DFT results

Compound; Space group; System; Method; Remark; Result
CoRh (100) surface; I41/amd; d_slab = 3.6 Å; HSE06; -; theoretical band gap Eg 0.00 eV
Hf2Te (100) surface; C2/m; d_slab = 22.6 Å; r2SCAN; -; work function 4.00 eV
ordered Ba0.75Sr0.25MgAg; Amm2; -; PET-OMat-S (machine-learned potential); -; "speed of sound (shear waves, polycrystal) 1.283 km/s; ΘD (elastic) 136.9 K"
Pd8Mo; I4/mmm; -; PET-OMAD-S (machine-learned potential); without LO-TO splitting; top zone-centre optical mode 217 cm⁻¹
Pt3RhNb (001) surface; Cmcm; d_slab = 7.7 Å; r2SCAN+SOC; -; near-Fermi-level density of states (DOS, window half-width ≈ 0.2 eV) 0.801 states/eV per atom
Sn8Cu7Au; P2/m; V_Cu^{0} (site 2 of 5), 32-atom host supercell; r2SCAN; -; "average nearest-neighbor outward relaxation at the defect site -0.073 Å; maximum host-atom displacement 0.149 Å"
PtPd4Cu3; Pmma; -; optB88-vdW; -; near-Fermi-level density of states (DOS, window half-width ≈ 0.4 eV) 0.903 states/eV per atom
InAgAu2 (100) surface; I-4m2; d_slab = 4.1 Å; HSE06; doubtful: it includes the strain energy of another functional's geometry; γ_surf 0.78 J m-2
Pt2NiSi4; R-3m; -; mBEEF; -; near-Fermi-level density of states (DOS, window half-width ≈ 0.2 eV) 0.322 states/eV per atom
Zr3O; -; (11-20)-cut slab, ≈11 Å thick, Zr → Sn substitution at the outermost Zr sites; MVS; -; near-Fermi-level density of states (DOS, window half-width ≈ 0.2 eV) 0.511 states/eV per atom
VTi2O5; C2/c; O_i^{0}, 32-atom host supercell; HSE06; doubtful; "theoretical widest gap in the density of states around EF 1.106 eV; theoretical energy separation between the highest filled and lowest empty states 1.106 eV; total spin moment per cell 8 μ_B; maximum spin magnetic moment on a single atom 2.283 μ_B"
Sc5AsSe5 (010) surface; C2/m; d_slab = 8.1 Å; PBEsol; -; γ_surf 0.54 J m-2